crystal, space group, system, functional, remark, result, lab value
MgZnTi2O6, R3, -, "the study of doping limits (r2SCAN, against HSE06's band edges)", -, n-type doping limit below the conduction-band bottom 0.746 eV; p-type doping limit above the valence-band top 2.16 eV, -
alpha-Rb2Te, -, -, r2SCAN, -, density 3.54 g/cm³; energy above competing phases 8 meV/atom; cohesive energy 2.45 eV/atom, Rb2Te (phase not stated): density 3.62 g/cm³ (pycnometric)
Mn2Os(CN)6, P-31m, -, HSE06, -, calculated band gap 4.23 eV, -
Pb4Bi2Te7, R-3m, -, r2SCAN+rVV10, -, shear modulus 22 GPa; Young's modulus 55 GPa, -
LiPdIn2, Fm-3m, (110) surface, the study of adsorption in HSE06 (starting from r2SCAN's structures), -, adsorption energy of H by HSE06 0.11 eV; adsorption energy of S by HSE06 -1.602 eV; adsorption energy of H less that of S by HSE06 1.71 eV, -
AlB2-type LuB2, -, (11-21) surface, r2SCAN, -, surface energy 2.51 J/m2, -
Ba2Ta2O7, Immm, (001) surface, band alignment in G0W0 (on r2SCAN's bands), -, ionisation energy by G0W0 5.88 eV; electron affinity by G0W0 at the most stable face 1.77 eV, -
tetragonal Nb5Ge3, -, -, r2SCAN+rVV10, -, volume 16.7 Å³/atom, -
Na2HgO2, I4/mmm, -, HSE06, -, calculated least direct gap 3.04 eV; calculated band gap with spin-orbit coupling 2.88 eV, -
CaCu3Ru4O12, Im-3, (211) surface, PBEsol, -, surface energy 1.39 J/m2, -
Ta3WRu, Cmcm, (151) surface, r2SCAN, -, work function 4.73 eV, -
Sr3Sn4Sb, I4/mcm, (110) surface, r2SCAN+rVV10, -, surface energy 0.65 J/m2, -
NbTe3, Cmcm, (010) surface, rev-vdW-DF2, -, work function 5.06 eV, -
In3VO6, R-3, (11-23) surface, r2SCAN+U, may be polar, surface energy 1.24 J/m2, -
1T-CrSe2, -, "scheme: MBD-FI, parts: layers", HSE06+TS (on r2SCAN+rVV10's structures), -, exfoliation energy in HSE06+TS 36.7 meV/Å², -
Sr-hardystonite (Sr2ZnSi2O7), -, -, r2SCAN+rVV10, -, elongation of the equilibrium shape 1; flatness of the equilibrium shape 1.29; share of the equilibrium shape on its main form of face 41 %; mean surface energy of the equilibrium shape 1.25 J/m²; formation energy of a 5 nm particle -2.929 eV per atom; sphericity of the equilibrium shape 0.95, -